DFT results

compound	symmetry	system	method	remark	result
the reaction NH2* + O* → NH* + OH* on Ni/Si-terminated NiSi(111)	-	-	rev-vdW-DF2	not checked against measurements	Δ_rE for separately adsorbed species 0.30 eV
N2 adsorbed at the Ni-terminated (100) face of δ-Ni2Si, with axes b < a < c	-	-	rev-vdW-DF2	this method missed its lab check on binding energies	harmonic free energy of adsorption at 10 Pa and 200 °C 0.17 eV; harmonic free energy of adsorption at 10 Pa and 300 °C 0.39 eV; harmonic free energy of adsorption at 10 Pa and 400 °C 0.60 eV
amorphous phase of InGaZnO4 (270 K/ps quench)	-	metal atom (of those within 4 Å) whose 1s level changes most at an O vacancy (charge +2)	r²SCAN	such values missed their lab check; a learned potential made the glass; most sites include a lasting rearrangement of the glass	mean absolute ⁷¹Ga quadrupolar coupling constant C_Q over 8 sites where that atom is Ga 35.6 MHz; smallest magnitude of the ⁷¹Ga quadrupole coupling constant C_Q over 8 sites where the metal is Ga 23.4 MHz; ⁷¹Ga nuclear quadrupole coupling constant C_Q (largest absolute value, 8 sites with Ga in that position) 60.3 MHz; std. dev. (1σ) of abs(C_Q) for ⁷¹Ga over 8 sites where the atom is Ga 12.5 MHz
amorphous Al2O3 with a surface OH density of 7.2 nm⁻²	-	surface O atom (bonded to H and Al, and to Si of the adsorbate; 0.2 Å below the adsorbate-free surface's top heavy atom) beside intact adsorbed SiF4, areal coverage of 0.90 per square nanometer	PBEsol ΔSCF on r²SCAN+rVV10 geometries	its lab check passed, but had no case like this; one small patch, and a learned potential made the glass; the surface is metastable, as it has a lower form; a bond of the surface opens	binding energy E_b of the oxygen 1s level with respect to the vacuum level of the surface without adsorbates (calibrated to one measured line) 539.32 eV; O 1s core-level shift with respect to the substrate line 3.27 eV
polar orthorhombic Hf0.5Zr0.5O2 (space group 29) with cation-site Gd at 6.25% and compensating O vacancies on 1.56% of the O sublattice	-	lattice-matched to the polar phase's (111) plane under -1% biaxial strain, own minimum-energy orientation, cation disorder from a single Hf15Zr15Gd2O63 SQS	PBEsol	not checked against measurements	shortest axis of the pseudocubic unit cell 5.038 Å; intermediate axis length of the pseudocubic unit cell 5.081 Å; length of the longest pseudocubic cell edge 5.230 Å
bulk GaAs (F-43m) in which 3.7% of the gallium sites are occupied by silicon (impurity density 8.1×10²⁰ cm⁻³)	-	neutral dopants arranged periodically, fixed undoped r2SCAN cell, without spin-orbit interaction	LAK on r²SCAN geometries	not checked against measurements	number of free electrons per dopant atom 1
TaC	Fm-3m, No. 225	-	r²SCAN	-	Bader charge of Ta (on the site beside 6 C) 1.95 e; Bader charge of C (on the site beside 6 Ta) -1.95 e
alpha-cristobalite SiO2(101) with 4.9 surface OCH3 sites/nm²	-	aniline adsorbed, 1.63 nm² of surface per supercell	r²SCAN+rVV10	not checked against measurements	adsorption energy for molecular (undissociated) adsorption, negative if favorable -0.64 eV